We ran r2SCAN+rVV10 on octamethylcyclotetrasiloxane adsorbed on hydroxylated α-Al2O3(0001), with 15.3 bridging OH per nm² (non-dissociative adsorption, θ = 0.73 nm⁻²) and found that its E_def(surface) is 0.02 eV, its adsorbate strain energy (distortion/interaction analysis) is 0.09 eV, its interaction energy (E_int) of the distorted fragments, adsorbate and surface is -1.14 eV and its nonlocal dispersion contribution to the adsorption energy is -0.69 eV.

When aniline adsorbed on amorphous SiO2 with 2.1 OSiMe3 and 2.1 OH per nm² (non-dissociative adsorption, θ = 0.69 nm⁻²) is calculated with r2SCAN+rVV10 (remark: distant slab atoms move, so it may depend on the cell's size; one small patch, and a learned potential made the glass; the surface is metastable, as it has a lower form), the E_def(surface) is 0.27 eV, the adsorbate strain energy (distortion/interaction analysis) is 0.04 eV, the interaction energy (E_int) of the distorted fragments, adsorbate and surface is -1.13 eV and the nonlocal dispersion contribution to the adsorption energy is -0.43 eV.

When C2F4 adsorbed on bare Cu(111) (coverage 1.14 per nm², intact) is calculated with r2SCAN+rVV10, the E_def(surface) is 0.10 eV, the adsorbate strain energy (distortion/interaction analysis) is 4.11 eV, the interaction energy (E_int) of the distorted fragments, adsorbate and surface is -4.82 eV, the nonlocal dispersion contribution to the adsorption energy is -0.38 eV, the ΔZPVE upon adsorption is -0.04 eV and the largest harmonic wavenumber of the adsorbed species is 1152 1/cm.

When AlMe2Cl adsorbed on fluorinated anatase TiO2(101), with 5.2 terminal F and 5.2 bridging F per nm² (non-dissociative adsorption, θ = 0.86 nm⁻²) is calculated with r2SCAN+rVV10 (remark: a bond of the surface opens), the E_def(surface) is 2.70 eV, the adsorbate strain energy (distortion/interaction analysis) is 0.88 eV, the interaction energy (E_int) of the distorted fragments, adsorbate and surface is -4.43 eV and the nonlocal dispersion contribution to the adsorption energy is -0.35 eV.